r²SCAN run on Cs2PbSnBr6 in Fm-3m, cubic, -0.8% uniaxial deformation along [001] finished: average volume per atom = 40 Å³ per atom
MACE-MPA-0 (machine-learned potential) run on BaSnHfTiO6 in F-43m, cubic finished: average volume per atom = 14 Å³ per atom
PBEsol run on Mo7W in Im-3m, cubic, -2% uniaxial deformation along [001] finished: mass per unit volume = 11.65 g/cm3, ⟨dNN⟩ = 2.706 Å, minimum first-shell coordination distance d_min of Mo = 2.706 Å, maximum first-shell bond length around molybdenum = 2.706 Å, mean lateral strain ε_lat = 0.533 %
PBEsol run on GeSiC2 in P-4m2, tetragonal finished: a = 3.156 Å, lattice constant c = 4.454 Å, mass per unit volume = 4.668 g/cm3, ⟨dNN⟩ = 1.915 Å
PBE run on VOs6B3 in Cm finished: average volume per atom = 12 Å³ per atom
PET-MAD-S 1.6 (machine-learned potential) run on cubic BaTiO3 in Pm-3m, +0.5% uniaxial strain along [110] finished: lowest Γ-point phonon frequency excluding acoustic modes (imaginary reported as negative) = -223.1 cm⁻¹
PET-OMAD-S (machine-learned potential) run on TiNbMoSi6 in P2, monoclinic (remark: without LO-TO splitting) finished: highest phonon wavenumber at q = 0 (without LO–TO splitting) = 397 cm⁻¹
PBE run on Fe3CoPt4Ni4 in Pmm2, orthorhombic finished: net magnetic moment μ = 1.3 μ_B/atom
PBE+U run on Cu2NiI6O18 in P-1, triclinic finished: calculated band gap on the k-point mesh, which may exceed the true gap (0 if below 0.1 eV) = 0.65 eV
PBE run on CdHF in F-43m, cubic finished: average volume per atom = 13 Å³ per atom
SevenNet-l3i5 (machine-learned potential) run on FeCoC2O6 in R-3 finished: lowest Γ-point phonon frequency excluding acoustic modes (imaginary reported as negative) = 138.7 cm⁻¹
PBE run on KCo2In9 in P6/mmm finished: calculated band gap on the k-point mesh, which may exceed the true gap (0 if below 0.1 eV) = 0.00 eV
r²SCAN run on TaNb3O8 in Pmmm, orthorhombic, ε_biax = +1.5% in the (001) plane finished: a = 2.942 Å, cell parameter along the b axis = 7.086 Å, lattice constant c = 6.946 Å, mass per unit volume = 6.741 g/cm3, ⟨dNN⟩ = 2.028 Å, minimum first-shell coordination distance d_min of Ta = 1.990 Å
PBE run on Al4P2AsSb in Cm, monoclinic, +3% uniaxial deformation along [010] finished: a = 13.44 Å, cell parameter along the b axis = 4.180 Å, lattice constant c = 6.958 Å, mass per unit volume = 3.171 g/cm3, ⟨dNN⟩ = 2.439 Å, minimum first-shell coordination distance d_min of Sb = 2.618 Å
CHGNet 0.3.0 (machine-learned potential) run on Ba4FeNiO8 in Pc, monoclinic finished: average volume per atom = 18 Å³ per atom
PBE+SOC run on MoReS4, 2D sheet, uniaxial strain of +0.5% in the sheet plane, transverse to the shortest primitive vector finished: DOS within ~0.2 eV of EF = 0.551 states/eV per atom
GFN1-xTB (tight binding) run on Nb2W2S7Se in Pm, monoclinic (remark: doubtful: this method may have relaxed the cell to another structure than the given one) finished: DOS within ~0.4 eV of EF = 0.535 states/eV per atom
PBE run on AlBP2 in Pm, monoclinic finished: effective mass of electrons = 0.38 m0
LDA+SOC run on ScGe2SbS5 in P3m1, trigonal finished: effective mass of electrons = 0.27 m0
r²SCAN run on Cs2ZrBr3I3 in R3m, rhombohedral, +3% equibiaxial strain in (0001), other strain components zero finished: hole effective mass (harmonic mean over directions) = 0.973 m0, strain energy = 4.466 meV atom⁻¹, mean biaxial stress (tension positive) = 0.552 GPa
MS2 run on Mn5Sn3 in P63/mcm finished: DOS within ~0.4 eV of EF = 0.549 states/eV per atom, spin polarization near the Fermi level = -44.53 %, max. atomic spin moment ms = 3.577 μ_B
PET-OMat-S (machine-learned potential) run on CdSnPSb in R3m, rhombohedral finished: incompressibility = 37 GPa
r²SCAN run on ε-iron monosilicide, ε_biax = -0.8% in the (001) plane finished: lowest Γ-point phonon frequency excluding acoustic modes (imaginary reported as negative) = 232.3 cm⁻¹
HSE03 run on Sc2GaAl3N6 in P3m1, trigonal finished: calculated min. direct gap = 2.921 eV